Within r2SCAN meta-GGA, Ga5Co8Fe3 in R-3m, no. 166 is found to have an electrons per atom (filled shells, Ga 4p) of 2.6 and a band centre from the Fermi level (filled shells, Ga 4p) of -4.18 eV.
Within r2SCAN meta-GGA, IrRuRbAs2 in I-4m2, no. 119 is found to have a formation energy of -0.57 eV per atom.
PuO2H2Br in P21/m, no. 11 was studied in r²SCAN shifted to the HSE06 gap, where its refractive index at 589 nm (perpendicular to the bc plane) equals 1.87, its refractive index at 589 nm (along b) equals 1.93 and its refractive index at 589 nm (along c) equals 1.94.
Ba3GeSe5 in Pnma was studied in r²SCAN+rVV10 shifted to the HSE06 gap, where its refractive index at long wavelengths equals 2.41, its electronic permittivity equals 5.80, its refractive index at 589 nm equals 2.59, its birefringence at long wavelengths equals 0.073, its birefringence at 589 nm equals 0.137 and its onset of direct absorption at 1 per μm equals 2.56 eV.
CeAgCsBr5 in C2/c, no. 15 was studied in r²SCAN+U, where its net magnetic moment equals 0.00 μB per atom.
Within r²SCAN+rVV10, La7AsBr12 in R-3, no. 148 is found to have a states at the Fermi level per eV per atom of its element (La 5d) of 0.57, a states at the Fermi level per eV per atom of its element (La 4f) of 0.082, a states at the Fermi level per eV per atom of its element (As 4s) of 0.00, a states at the Fermi level per eV per atom of its element (As 4p) of 0.020 and a states at the Fermi level per eV per atom of its element (Br 4p) of 0.032.
LaSiF7 in P21/m, no. 11 was studied in r2SCAN meta-GGA, where its energy above hull equals 0.0 meV/atom, its cohesive energy equals 5.54 eV/atom and its density equals 4.13 g/cm³.
Al4AgPt3La2 in P-4m2, no. 115 was studied in r2SCAN meta-GGA, where its resistivity times mean free path along worst axis equals 28.8 ×10⁻¹⁶ Ω m².
Sb-121 Mossbauer data on AgSbS2 in Fdd2, no. 43 was studied in r2SCAN meta-GGA, where its isomer shift against InSb (Sb) equals -5.97 mm/s, its quadrupole coupling (Sb) equals 7.63 mm/s, its field gradient Vzz (Sb) equals -17.4 ×10²¹ V/m² and its field gradient's asymmetry (Sb) equals 0.69.
Within r2SCAN meta-GGA, IrCa3Si3 in Cmcm, no. 63 is found to have a states at the Fermi level of 0.43 per eV per atom.
Within r²SCAN+rVV10, Na4Sc3UTe8 in R-3m is found to have a field gradient Vzz (Sc) of -0.47 ×10²¹ V/m², a field gradient's asymmetry (Sc) of 0.08, a quadrupole coupling size (Sc) of 2.52 MHz and a highest NQR line (Sc) of 0.539 MHz.
Within r²SCAN+rVV10, ZnHfBaAs3 in P21/m, no. 11 is found to have a states at the Fermi level per eV per atom of its element (Ba 5d) of 0.14, a states at the Fermi level per eV per atom of its element (Hf 5d) of 0.21, a states at the Fermi level per eV per atom of its element (Zn 3d) of 0.023, a states at the Fermi level per eV per atom of its element (As 4s) of 0.009 and a states at the Fermi level per eV per atom of its element (As 4p) of 0.59.
Within HSE06 hybrid DFT, Ba2SmUO6 in I4/m (remark: 4f levels left out) is found to have a calculated band gap of 3.95 eV.
PtIr2Nb in P4/mmm, no. 123 was studied in r2SCAN meta-GGA, where its states at Fermi level with spin-orbit coupling equals 0.60 per eV per atom and its cohesive energy with spin-orbit coupling equals 6.69 eV/atom.
Na2USnS4 in P2/m was studied in r2SCAN meta-GGA, where its mean electron effective mass equals 8.70 electron masses.
Within r2SCAN meta-GGA, ZnMg2AsN in P4/mmm, no. 123 is found to have a field gradient Vzz (N) of 4.80 ×10²¹ V/m², a field gradient's asymmetry (N) of 0.00, a quadrupole coupling size (N) of 2.37 MHz and a highest NQR line (N) of 1.78 MHz.